Calculated properties

zinc tin oxide (Zn₃SnO) (space group Pm-3m) | PET-OMAD-S (machine-learned potential) | lowest optical phonon at the zone centre (negative if imaginary): -115.8 cm⁻¹
AlIn₅N₃P₃ (space group P3m1) | DFT-r2SCAN | lowest optical phonon at the zone centre (negative if imaginary): 35.63 cm⁻¹